DFT results

single In adatom on the clean (0001) surface of α-quartz SiO2, reconstructed into siloxane bridges
functional: r2SCAN+rVV10
adatom–O bond length (shortest) at the lowest-barrier diffusion transition state: 3.29 Å
perpendicular height at the transition state for the most favourable hop, referenced to the clean surface's highest atom: 2.86 Å
Bader charge in the transition state (TS) of the easiest hop: 0.06 e
Hirshfeld spin moment (absolute value) of the diffusing adatom at the top of the lowest hopping barrier: 0.87 Bohr magnetons

baddeleyite-type hafnium(IV) oxide, (V_O–Nb_Hf) defect complex, charge -3, spin 1, on the O site with 3 Hf at a mean 2.08 Å, about C1 symmetry, nucleus: O with 2 Hf at 1.98 to 2.05 Å and 1 Nb at 2.17 Å, 2.17 Å from the atom with the most spin
functional: HSE06
remark: the ground state is unsure
integrated p spin density inside the atomic PAW sphere: 0.004 electrons